First-principles data

Formula, Symmetry, Method, Remark, Result
Zn2GeSiN4, No. 82, PBEsol+U, doubtful, hole effective mass m_h* harmonically averaged over directions 1.310 m0
InGa4As4P, Imm2, DFT (r2SCAN), -, hole effective mass m_h* harmonically averaged over directions 0.135 m0
MgSnN2, No. 122, DFT (r2SCAN), -, hole effective mass m_h* harmonically averaged over directions 0.426 m0
KRb2Ag3Sb2, No. 166, DFT-PBEsol, -, hole effective mass m_h* harmonically averaged over directions 0.702 m0; Hill shear modulus 7.77 GPa; VRH Young's modulus 20.65 GPa; C11 34.29 GPa; C12 12.06 GPa; C13 12.50 GPa
RbLi7O4, No. 215, MGGAC, -, hole effective mass m_h* harmonically averaged over directions 2.494 m0
CsRbSe, No. 216, hybrid DFT (HSE06), doubtful, hole effective mass m_h* harmonically averaged over directions 2.224 m0
SnGeSe4, No. 112, DFT (r2SCAN), -, hole effective mass m_h* harmonically averaged over directions 0.431 m0
Cu2ZnI3Cl, No. 8, GFN1-xTB (tight binding), -, hole effective mass m_h* harmonically averaged over directions 1.182 m0; Hill shear modulus 13.17 GPa; VRH Young's modulus 34.64 GPa; max. Γ phonon freq. (computed cell) 230.3 cm⁻¹; mixing enthalpy with respect to P-42m Cu2ZnI4 and P-42m Cu2ZnCl4 -13.05 meV/atom; Poisson's ratio (Hill) 0.315
Pb2Ag2SeTeF2, No. 99, DFT (LDA), -, hole effective mass m_h* harmonically averaged over directions 0.325 m0
Al2AsSbO8, No. 65, DFT (r2SCAN), -, hole effective mass m_h* harmonically averaged over directions 1.336 m0
Li2CdGeS3Se, Cm, DFT-PBEsol, doubtful, hole effective mass m_h* harmonically averaged over directions 1.301 m0
MgZn5S6, Pmm2, DFT-PBEsol, -, hole effective mass m_h* harmonically averaged over directions 0.402 m0; Hill shear modulus 30.59 GPa; VRH Young's modulus 80.74 GPa; Poisson's ratio (Hill) 0.320; polycrystalline longitudinal sound velocity 5.505 km s⁻¹
AcAgOSe, P4/nmm, WC, -, hole effective mass m_h* harmonically averaged over directions 0.360 m0
NaAgS, No. 194, PBEsol+D3(BJ), doubtful: it relaxed to a cell whose proportions differ from the given one's by over 8%, hole effective mass m_h* harmonically averaged over directions 0.107 m0
RbNaSc2S4, P-6m2, HLE17, -, hole effective mass m_h* harmonically averaged over directions 0.717 m0
Ba2AlVO6, No. 225, DFT-PBEsol, doubtful, hole effective mass m_h* harmonically averaged over directions 1.287 m0
KNa2CaH5, No. 71, DFT (r2SCAN), doubtful, hole effective mass m_h* harmonically averaged over directions 1.564 m0
Mg2Si2P3As, C2, DFT (r2SCAN), -, hole effective mass m_h* harmonically averaged over directions 0.343 m0
Li2CaCl2Br2, No. 65, DFT-PBEsol, -, hole effective mass m_h* harmonically averaged over directions 0.857 m0; Hill shear modulus 9.36 GPa; VRH Young's modulus 24.62 GPa; Poisson's ratio (Hill) 0.315; polycrystalline longitudinal sound velocity 3.444 km s⁻¹
K2LiF3, C2/c, PBEsol+D3(BJ), doubtful, hole effective mass m_h* harmonically averaged over directions 2.362 m0
Al5AsSb4, R3m, DFT-PBEsol, -, hole effective mass m_h* harmonically averaged over directions 0.185 m0; Hill shear modulus 30.24 GPa; VRH Young's modulus 76.92 GPa; C11 101.2 GPa; C12 35.54 GPa
K2SrO2, P-3m1, mBEEF, doubtful: it relaxed to a cell whose proportions differ from the given one's by over 8%, hole effective mass m_h* harmonically averaged over directions 2.959 m0
BaPbNb2N2O4, I4mm, BLYP, -, hole effective mass m_h* harmonically averaged over directions 0.706 m0
BaSr5Si2O10, No. 42, DFT-PBEsol, doubtful, hole effective mass m_h* harmonically averaged over directions 1.204 m0